{"formula": "lithium- and titanium-codoped wurtzite AlN, with 4.17% and 8.33% of cation sites occupied, respectively", "case": "stress-free, one quasi-random Al42Ti4Li2N48 cell", "xc": "r2SCAN+rVV10", "remark": "this method missed its lab check", "optical permittivity perpendicular to c": 4.56, "optical permittivity along c": 4.82}
{"formula": "wurtzite Ga0.75Sc0.25N with B on 2.08% of the cation sites", "case": "stress-free, one quasi-random Ga35Sc12BN48 cell", "xc": "LDA", "remark": "the same calculation in r2SCAN+rVV10 missed its lab check", "optical permittivity perpendicular to c": 6.07, "optical permittivity along c": 6.26}
{"formula": "w-AlN:Er with Er at 8.33% of cation sites", "case": "stress-free, one quasi-random Al44Er4N48 cell", "xc": "HSE06", "remark": "the same calculation in r2SCAN+rVV10 missed its lab check", "optical permittivity perpendicular to c": 4.35, "optical permittivity along c": 4.52}
{"formula": "wurtzite GaN with Gd on 16.7% of the cation sites", "case": "(0001) film at -1% biaxial strain, one quasi-random Ga40Gd8N48 cell", "xc": "PBEsol", "remark": "the same calculation in r2SCAN+rVV10 missed its lab check", "optical permittivity perpendicular to c": 6.35, "optical permittivity along c": 6.53}
{"formula": "magnesium- and germanium-codoped wurtzite AlN, with 4.17% and 4.17% of cation sites occupied, respectively", "case": "stress-free, one quasi-random Al44Mg2Ge2N48 cell", "xc": "PBEsol", "remark": "the same calculation in r2SCAN+rVV10 missed its lab check", "optical permittivity perpendicular to c": 4.60, "optical permittivity along c": 4.83}
{"formula": "w-AlN:B with B at 16.7% of cation sites", "case": "(0001) film at -1% biaxial strain, one quasi-random Al40B8N48 cell", "xc": "r2SCAN+rVV10", "remark": "this method missed its lab check", "optical permittivity perpendicular to c": 4.31, "optical permittivity along c": 4.53}
{"formula": "w-GaN:Gd with Gd at 41.7% of cation sites", "case": "stress-free, one quasi-random Ga28Gd20N48 cell", "xc": "r2SCAN+rVV10", "remark": "this method missed its lab check", "optical permittivity perpendicular to c": 6.42, "optical permittivity along c": 6.40}
{"formula": "wurtzite-phase ZnO", "case": "(0001) film at -3% biaxial strain", "xc": "r2SCAN", "remark": "the same calculation in r2SCAN+rVV10 missed its lab check", "optical permittivity perpendicular to c": 4.30, "optical permittivity along c": 4.54}
{"formula": "w-ZnO:Be with Be at 25% of cation sites", "case": "(0001) film at +3% biaxial strain, one quasi-random Zn36Be12O48 cell", "xc": "r2SCAN+rVV10", "remark": "this method missed its lab check", "optical permittivity perpendicular to c": 3.93, "optical permittivity along c": 3.95}
{"formula": "magnesium- and hafnium-codoped wurtzite AlN, with 8.33% and 8.33% of cation sites occupied, respectively", "case": "(0001) film at +1% biaxial strain, one quasi-random Al40Mg4Hf4N48 cell", "xc": "PBEsol", "remark": "the same calculation in r2SCAN+rVV10 missed its lab check", "optical permittivity perpendicular to c": 4.91, "optical permittivity along c": 5.21}
{"formula": "calcium- and titanium-codoped wurtzite AlN, with 16.7% and 16.7% of cation sites occupied, respectively", "case": "(0001) film at +1% biaxial strain, one quasi-random Al32Ca8Ti8N48 cell", "xc": "LDA", "remark": "the same calculation in r2SCAN+rVV10 missed its lab check", "optical permittivity perpendicular to c": 5.64, "optical permittivity along c": 5.89}
{"formula": "zinc- and hafnium-codoped wurtzite Al0.67Sc0.33N, with 4.17% and 4.17% of cation sites occupied, respectively", "case": "stress-free, one quasi-random Al28Sc16Hf2Zn2N48 cell", "xc": "PBEsol", "remark": "the same calculation in r2SCAN+rVV10 missed its lab check", "optical permittivity perpendicular to c": 5.62, "optical permittivity along c": 5.99}